Simulation summary

| Crystal | Space group | Theory | Remark | Result | observed |
|---|---|---|---|---|---|
| tetragonal K₂VO(P₂O₇) | P4bm | r²SCAN | the magnetic order is undecided | maximum atomic magnetic moment μ_max 0.70 μ_B; magnetization 0.00 T; energy of the lowest non-ferromagnetic order relative to the ferromagnetic state -1 meV per magnetic atom | - |
| rhombohedral TlTaF₆ | R-3m | HSE | - | atomic volume 18.6 Å³ per atom | - |
| orthorhombic ScCrO₂(OH)₂ | Fdd2 | r²SCAN | - | atomic volume 8.5 Å³ per atom | - |
| rock-salt lanthanum monotelluride | Fm-3m | GGA-PBE | - | ρ 6.49 g cm⁻³; E_hull (compound itself excluded from the hull) -169 meV per atom; atomisation energy per atom 4.92 eV atom⁻¹; total density of states (TDOS) at EF 0.77 per eV per atom | density = 6.68 g/cm³ (cubic, theoretical density) |
| RbBr3 | Pnma | r²SCAN | - | computed minimum direct energy gap 2.54 eV | - |
| orthorhombic chromium monosulfide (CrS) | Cccm | r2SCAN+rVV10 | - | ρ 3.68 g cm⁻³; E_hull (compound itself excluded from the hull) 135 meV per atom; atomisation energy per atom 4.18 eV atom⁻¹ | CrS (phase not stated): density = 3.97 g/cm³ (powder), cohesive energy = 824 kJ/mol (heats of formation) |
| tetragonal cobalt monoxide (CoO) | P4₂/mmc | r2SCAN+U | - | maximum atomic magnetic moment μ_max 2.50 μ_B; magnetization 0.00 T; energy of the lowest non-ferromagnetic order relative to the ferromagnetic state -71 meV per magnetic atom | CoO (NaCl type): ordered moment = 3.8 μB (for Co, low temperature, type 2 structure, moment 11.5 deg from [001], neutron diffraction) |
| hexagonal lithium borocarbide (LiBC) | P-6m2 | LDA | - | net spin moment 0.00 μB/atom | - |